{"formula": "TiMo₃Se₂Te₆", "sg": "P3m1", "case": "neutral V_Te (site 3 of 6), 36 atoms per supercell", "xc": "DFT (LDA)", "density of states within about 0.4 eV of the Fermi level [states/eV per atom]": 0.399}
{"formula": "HfGe₃O₈", "sg": "P2/m", "case": "neutral V_O (site 2 of 4), 48-atom cell, chemical potentials of the pure elements", "xc": "DFT (r2SCAN)", "defect formation energy [eV]": 5.17}
{"formula": "HfGeSi₂O₈", "sg": "Cmm2", "case": "N_O (next to 1 Ge, 1 Hf and 1 Si), sublattice concentration 1/16", "xc": "DFT-PBEsol", "calculated gap between filled and empty levels [eV]": 0.290}
{"formula": "Na₂H₄NiSe₂O₁₀", "sg": "P1̄", "case": "P_O (site 4 of 5), sublattice concentration 1/20", "xc": "DFT-PBEsol", "net spin moment of the cell [μB]": 5, "largest spin moment on one atom [μB]": 1.603}
{"formula": "MgZn₃STe₃", "sg": "Pm", "xc": "SOGGA", "mean electron mass [electron masses]": 0.13}
{"formula": "dinickel boride (Ni₂B)", "sg": "I4/mcm", "case": "Ga_B, sublattice concentration 1/8", "xc": "r2SCAN-L", "density of states within about 0.4 eV of the Fermi level [states/eV per atom]": 0.694}
{"formula": "BaSrPtGe", "sg": "R3m", "xc": "r2SCAN+SOC", "remark": "doubtful: it includes the strain energy of another functional's geometry", "energy of formation [eV per atom]": -0.76}
{"formula": "copper selenophosphate (Cu₃PSe₄)", "sg": "Pmn2₁", "case": "Mn_Cu (site 2 of 2), sublattice concentration 1/12", "xc": "DFT-PBEsol", "substitution energy [eV]": 0.51}
{"formula": "Hf₃Ti₂Ge₃", "sg": "P6₃/mcm", "xc": "DFT (r2SCAN)", "lattice constant a [Å]": 7.806, "lattice constant c [Å]": 5.333}
{"formula": "Pt₄GaSn", "sg": "P4/mmm", "case": "Zn_Ga, sublattice concentration 1/4", "xc": "PET-MAD-S 1.6 (machine-learned potential)", "substitution energy [eV]": 0.87}
{"formula": "dittmarite-type KH₂CoPO₅", "case": "neutral P_Co, 40 atoms per supercell", "xc": "PBEsol+U", "net spin moment of the cell [μB]": 8, "largest spin moment on one atom [μB]": 2.570}
{"formula": "BeHgS₂", "sg": "R3m", "case": "(112̄0) surface plane, 3.7 Å thin film", "xc": "LDA+SOC", "electron affinity [eV]": 4.18}
{"formula": "RhPd5", "sg": "Cmmm", "case": "(010) surface, 11.6 Å film", "xc": "HISS", "calculated band gap [eV]": 0.00}
{"formula": "NbIrPb", "sg": "F-43m", "xc": "SevenNet-0 (machine-learned potential)", "volume [Å³ per atom]": 21.3}
{"formula": "SrAu5Zn", "sg": "I-4m2", "case": "(100) surface, 3.6 Å film", "xc": "r2SCAN+SOC", "calculated band gap [eV]": 0.00}
{"formula": "TaSn₃S₄Se₄", "sg": "Pm", "case": "As_Se (site 1 of 3), sublattice concentration 1/8", "xc": "mBEEF", "density of states within about 0.4 eV of the Fermi level [states/eV per atom]": 0.151}